partially F-terminated AlN(0001) (three F to every four top Al atoms), surface Al atom (bonded to 3 N, and to F of the adsorbate; 1.8 Å below the adsorbate-free surface's top heavy atom; one of 2 alike) beside intact adsorbed WF6, θ = 1.00 nm⁻² by r2SCAN ΔSCF on r2SCAN+rVV10 geometries (remark: its lab check passed, but had no case like this; the slab has an unscreened polarization field; the slab's own field lowers the top's lines by roughly 0.55 eV against the substrate's; a bond of the surface opens) -> Al 2p3/2 relative binding energy (substrate line set to zero) 0.50 eV, initial-state contribution to the Al 2p3/2 core-level shift relative to the substrate peak 0.22 eV
Ru(0001), with a quarter layer of O in hcp hollows (2×2), Al atom (bonded to C and 2 Cl, and to O of the surface) of intact adsorbed AlMeCl2, coverage 0.99 per nm² by PBEsol ΔSCF on r2SCAN+rVV10 geometries (remark: not checked against measurements) -> core-level Al 2p3/2 binding-energy shift (relative to Al bonded to C and 2 Cl in gaseous AlMeCl2, after adding the adsorbate-free surface's work function) -2.07 eV
clean α-Al2O3(1-102) slab, surface Al atom (bonded to 5 O, and to O of the adsorbate; 0.2 Å below the adsorbate-free surface's top heavy atom) beside intact adsorbed MeOH, θ = 0.82 nm⁻² by PBEsol ΔSCF on r2SCAN+rVV10 geometries -> Al 2p3/2 relative binding energy (substrate line set to zero) 0.11 eV
silanol-terminated α-quartz SiO2(0001) slab (geminal SiOH: 9.7 nm⁻²), Al atom (in C6H20AlN3; bonded to 3 N, and to O of the surface) of reacted Al(NMe2)3 (turned into C6H20AlN3 (with H2 from the slab, on O)), θ = 0.70 nm⁻² by r2SCAN ΔSCF on r2SCAN+rVV10 geometries (remark: not checked against measurements; other products may be lower) -> core-level Al 2p3/2 binding-energy shift (relative to Al bonded to 3 N in gaseous Al(NMe2)3) 1.53 eV, initial-state part of the Al 2p3/2 shift (relative to Al bonded to 3 N in gaseous Al(NMe2)3) 2.06 eV, final-state (screening) part of the Al 2p3/2 shift (relative to Al bonded to 3 N in gaseous Al(NMe2)3) -0.53 eV
amorphous Ta2O5 surface with OH at an areal density of 4.7 nm⁻², Al atom (in C3H8AlO2; bonded to 2 O, and to 2 O of the surface) of the adsorbed product of the step O-AlMe(OiPr)* + H2O → O-Al(OH)(OiPr)* + CH4 (earlier: AlMe2(OiPr) monomer binds at O-H and loses Me as CH4), θ = 0.79 nm⁻² by PBEsol ΔSCF on r2SCAN+rVV10 geometries (remark: not checked against measurements; one small patch, and a learned potential made the glass; the surface is metastable, as it has a lower form; the product may have lower forms) -> Al 2p3/2 core-level shift relative to Al bonded to O and 2 C in gas-phase AlMe2(OiPr) -1.00 eV
gaseous chlorodimethylaluminium (AlMe2Cl), Al atom (bonded to 2 C and Cl), gas phase, single molecule by all-electron r2SCAN ΔSCF on r2SCAN+rVV10 geometries (remark: its lab check passed, but lacked some of these elements) -> ΔBE(Al 2p3/2) vs. gas-phase AlCl3 (reference Al bonded to 3 Cl) -2.12 eV
(0001)-oriented hexagonal La2O3 with a hydroxylated surface carrying 10.0 OH sites per nm², Al atom (in C2H5Al; bonded to C, and to 3 O of the surface) of the adsorbed product of the step O-H* + O-AlEt2* → (O)2AlEt* + C2H6 (earlier: AlEt3 monomer binds at O-H and loses Et as C2H6), θ = 0.83 nm⁻² by PBEsol ΔSCF on r2SCAN+rVV10 geometries (remark: not checked against measurements; one of several forms of this termination; the surface is metastable, as it has a lower form; the product may have lower forms; a little less sure, as it converged slowly) -> ΔBE(Al 2p3/2) relative to Al bound to 3 C in TEAl vapor -2.86 eV